{"compound": "defect chalcopyrite Al2HgTe4", "system": "external pressure of 4 GPa", "method": "GGA-PBEsol", "volumetric strain [%]": -9.429}
{"compound": "omega-phase Ti", "system": "ε_[11-20] = +0.5%, uniaxial", "method": "GGA-PBE", "density of states within about 0.2 eV of the Fermi energy [states/eV per atom]": 0.981, "mean carrier speed at the Fermi energy [10⁵ m/s]": 2.182, "elastic strain energy [meV/atom]": 0.206, "applied uniaxial stress (σ > 0 for tension) [GPa]": 0.784}
{"compound": "FeCoPdNi", "space_group": "Pmmm", "method": "revTPSS", "density of states within about 0.2 eV of the Fermi energy [states/eV per atom]": 0.507, "mean carrier speed at the Fermi energy [10⁵ m/s]": 4.109, "spin polarization near E_F [%]": -44.93, "largest atomic spin magnetic moment [Bohr magnetons]": 2.900}
{"compound": "PdPtGeSi", "space_group": "P2_1", "method": "GGA-PBE", "cell volume per atom [Å³/atom]": 17}
{"compound": "Bi2NiFe", "space_group": "Cmmm", "system": "ε_[100] = -1.2%, uniaxial", "method": "GGA-PBEsol", "density of states within about 0.4 eV of the Fermi energy [states/eV per atom]": 0.821, "spin polarization near E_F [%]": -29.38, "largest atomic spin magnetic moment [Bohr magnetons]": 2.395, "elastic strain energy [meV/atom]": 0.912, "applied uniaxial stress (σ > 0 for tension) [GPa]": -1.182}
{"compound": "InAl5N6", "space_group": "Cm", "system": "+2.4% biaxial strain in the (100) plane", "method": "GGA-PBEsol", "electron effective mass m* [m_e]": 0.26}
{"compound": "Sn2Pb2Au", "space_group": "Ccc2", "system": "-1% (001) biaxial strain", "method": "rev-vdW-DF2", "density of states within about 0.2 eV of the Fermi energy [states/eV per atom]": 0.503, "elastic strain energy [meV/atom]": 0.782, "mean in-plane stress (negative in compression) [GPa]": -0.549}
{"compound": "BiS2", "space_group": "P-3m1", "method": "PBE+D3(BJ)", "remark": "doubtful: it relaxed to a cell whose proportions differ from the given one's by over 8%", "cell volume per atom [Å³/atom]": 23}
{"compound": "Sr2TiSnO6", "space_group": "P4/mmm", "method": "GGA-PBEsol", "unit-cell edge length a [Å]": 5.619, "lattice constant c [Å]": 3.989, "mass per unit volume [g/cm^3]": 5.772, "mean distance to the closest neighbouring atom [Å]": 2.130}
{"compound": "Ruddlesden-Popper Sr2ZrO4", "space_group": "I4/mmm", "method": "GGA-PBEsol", "formation energy from the elements [eV per atom]": -3.2}
{"compound": "CoCu3", "space_group": "Imm2", "method": "LDA", "net spin moment [μB per atom]": 0.3}
{"compound": "SiGe", "space_group": "P-3m1", "method": "PET-OMAD-S (machine-learned potential)", "lowest zone-center optical phonon frequency (negative if imaginary) [cm⁻¹]": 73.74}
{"compound": "rhombohedral perovskite AlLaO3", "method": "HSE06+D3(BJ)", "calculated bandgap [eV]": 5.5, "measured": "band gap 5.6 eV (perovskite)"}
{"compound": "AlGa3N4", "space_group": "P-43m", "system": "+2% (110) biaxial strain", "method": "GGA-PBE", "elastic strain energy [meV/atom]": 11.21, "mean in-plane stress (negative in compression) [GPa]": 7.547}
{"compound": "SnCs2Br4Cl2", "space_group": "I4/mmm", "method": "AM05", "isotropic shear modulus μ (Hill approximation) [GPa]": 4.50, "Young's modulus E in the Hill approximation [GPa]": 11.29, "elastic stiffness c11 [GPa]": 14.49, "elastic stiffness c12 [GPa]": 3.40, "elastic stiffness c13 [GPa]": 5.26}
{"compound": "4H-GeC", "space_group": "P6_3mc", "system": "+1% (0001) biaxial strain", "method": "GGA-PBEsol", "lowest zone-center optical phonon frequency (negative if imaginary) [cm⁻¹]": 117.0}